DFT results

formula	system	theory	remark	initial-state O 1s binding-energy shift (relative to its element's mean in the defect-free film) [eV]	initial-state O 1s binding-energy shift (relative to the same atom without the defect) [eV]
non-crystalline InGaZnO₄	O atom (bonded to 1 In, 1 Ga and 1 Zn; 3.72 Å from the defect) at an O vacancy holding two H (charge +2; as one H on metal and a hydroxyl; the missing O was bonded to 1 In, 1 Ga and 1 Zn; nearest metals Ga at 1.8 Å, In at 2.4 Å, Zn at 2.5 Å, Zn at 3.0 Å and Ga at 3.6 Å)	r²SCAN	not checked against measurements; a learned potential made the glass; without the cell's charged background, about 0.2 eV higher per unit of positive charge; with the core hole its sign may differ	-0.43	0.06